Computed values

With LAK on r²SCAN geometries, we obtain for an O atom (bonded to 2 In, 1 Ga and 1 Zn; to 1 In, 1 Ga and 1 Zn without the defect; 2.58 Å from the defect) at an O vacancy holding two H (charge +2; as one H on metal and a hydroxyl; the missing O was bonded to 2 In, 1 Ga and 1 Zn; nearest metals Zn at 2.0 Å, Ga at 2.1 Å, In at 2.5 Å, In at 2.9 Å and Ga at 3.2 Å) in amorphous indium gallium zinc oxide with an atomic ratio of In:Ga:Zn = 1:2:1 (remark: such values missed their lab check; a learned potential made the glass) a quadrupole coupling C_Q of ¹⁷O of 1.72 MHz.
Calculations on an O atom (bonded to 3 In and 1 Ga; 2.93 Å from the defect) at an O vacancy holding one H (charge -1; as H on metal; the missing O was bonded to 2 In and 1 Ga; nearest metals Zn at 1.7 Å, In at 2.0 Å, In at 2.5 Å, Zn at 3.0 Å and Ga at 3.5 Å) in a-InGaZnO<sub>4</sub> (cooling rate 270 K/ps) with r2SCAN (remark: such values missed their lab check; a learned potential made the glass; it may ionize in a larger cell; metals trap two of the electrons, and in HSE06 such forms are almost never as stable as charge +1) yield a quadrupole coupling C_Q of ¹⁷O of -1.55 MHz and a field-gradient asymmetry η of 0.76.
Calculations on an O atom (bonded to 1 Ga and 3 Zn; 3.74 Å from the defect) at interstitial H (charge -1; as a hydroxyl; nearest metals Zn at 2.4 Å, Zn at 2.5 Å, Zn at 2.6 Å, Ga at 2.6 Å and Zn at 3.0 Å) in amorphous indium gallium zinc oxide with an atomic ratio of In:Ga:Zn = 1:3:6 with LAK on r²SCAN geometries (remark: such values missed their lab check; a learned potential made the glass; metals trap two of the electrons, and in HSE06 such forms are almost never as stable as charge +1; includes a lasting rearrangement of the glass) yield a quadrupole coupling C_Q of ¹⁷O of 3.60 MHz.
With r²SCAN with semicore states, we obtain for an O atom (bonded to 2 In and 2 Zn at 1.99 to 2.23 Å) (the higher in coupling of 2 such) in amorphous indium gallium zinc oxide with an atomic ratio of In:Ga:Zn = 5:1:3 (pristine structure from quench run 4) (remark: such values missed their lab check; a learned potential made the glass) a quadrupole coupling C_Q of ¹⁷O of 2.93 MHz.
With LAK on r²SCAN geometries, we obtain for an O atom (bonded to 3 In; 2.80 Å from the defect) at an O vacancy (charge 0; the missing O was bonded to 1 In, 1 Ga and 2 Zn; nearest metals Ga at 1.8 Å, Zn at 1.9 Å, Zn at 2.4 Å, In at 2.5 Å and In at 3.4 Å) in amorphous indium gallium zinc oxide with an atomic ratio of In:Ga:Zn = 3:1:2 (remark: such values missed their lab check; a learned potential made the glass) a quadrupole coupling C_Q of ¹⁷O of -4.63 MHz.
Calculations on an O atom (bonded to 2 In and 2 Zn; 3.36 Å from the defect) at an O vacancy holding one H (charge +1; as H on metal; the missing O was bonded to 1 Ga and 2 Zn; nearest metals Ga at 1.8 Å, Zn at 2.0 Å, Zn at 2.5 Å, Zn at 3.5 Å and Zn at 3.7 Å) in amorphous indium gallium zinc oxide with an atomic ratio of In:Ga:Zn = 1:1:2 with HSE06 on r²SCAN geometries (remark: such values missed their lab check; a learned potential made the glass) yield a quadrupole coupling C_Q of ¹⁷O of 2.29 MHz.
With r2SCAN, we obtain for an O atom (bonded to 3 In; to 4 In without the defect; 2.42 Å from the defect) at an O vacancy holding two H (charge 0; as two H on metals; the missing O was bonded to 4 In; nearest metals In at 1.8 Å, In at 2.4 Å, In at 2.5 Å, In at 3.1 Å and In at 3.7 Å) in amorphous In2O3 (remark: such values missed their lab check; a learned potential made the glass) a quadrupole coupling C_Q of ¹⁷O of 5.52 MHz and a field-gradient asymmetry η of 0.30.
Calculations on an O atom (bonded to 2 In and 1 Ga; 3.37 Å from the defect) at an O vacancy holding one H (charge +1; as H on metal; the missing O was bonded to 2 Ga and 1 Zn; nearest metals Ga at 1.8 Å, Zn at 1.9 Å, Ga at 2.6 Å, Ga at 2.7 Å and Ga at 3.7 Å) in amorphous In-Ga-Zn oxide (In:Ga:Zn = 2:1:1) with LAK on r²SCAN geometries (remark: such values missed their lab check; a learned potential made the glass; the sign means little, as η is near 1) yield a quadrupole coupling C_Q of ¹⁷O of -4.10 MHz.